Simulation summary

## RuNi2Si6 [P-3m1]
LAK results
calculated band-gap energy: 0.0 eV